First-principles data

| Compound | Symmetry | Functional | Remark | Formation energy [eV per atom] |
|---|---|---|---|---|
| MgZnPt6 | No. 225 | hybrid DFT (HSE06) | - | -0.6 |
| K2Cu2Si3C | No. 107 | hybrid DFT (HSE06) | - | 0.6 |
| Sc4IrCu2Zn | No. 166 | N12 | doubtful: it includes the strain energy of another functional's geometry | -0.4 |
| Ag5Zn2Ga4 | No. 12 | DFT (LDA) | doubtful: it includes the strain energy of another functional's geometry | 0.0 |